First-principles data

r2SCAN+U run on Ni4Pd2O9 (space group P-3c1) finished: ρλ figure of merit along the worst transport axis = 71.9 ×10⁻¹⁶ Ω m², spin polarization P of the electric current = 100 %
DFT-r2SCAN run on YAg (space group Pnma) finished: ρλ figure of merit along the worst transport axis = 30.4 ×10⁻¹⁶ Ω m²
DFT-r2SCAN run on ScHf3Ru4 (space group Pmmm) finished: ρλ figure of merit along the worst transport axis = 21.3 ×10⁻¹⁶ Ω m²
DFT-r2SCAN run on TiMn5Co6 (space group Immm) finished: ρλ figure of merit along the worst transport axis = 17.8 ×10⁻¹⁶ Ω m², spin polarization P of the electric current = 46 %
DFT-r2SCAN run on Mg3Ag2Au4 (space group C2/c) finished: ρλ figure of merit along the worst transport axis = 19.1 ×10⁻¹⁶ Ω m²
DFT-r2SCAN run on Ca3AgIn2 (space group Cmmm) finished: ρλ figure of merit along the worst transport axis = 15.4 ×10⁻¹⁶ Ω m²
DFT-r2SCAN run on YAu3Al3 (space group P21/m) finished: ρλ figure of merit along the worst transport axis = 34.2 ×10⁻¹⁶ Ω m²
DFT-r2SCAN run on Sr5Al2Sn5 (space group C2/m) finished: ρλ figure of merit along the worst transport axis = 176 ×10⁻¹⁶ Ω m²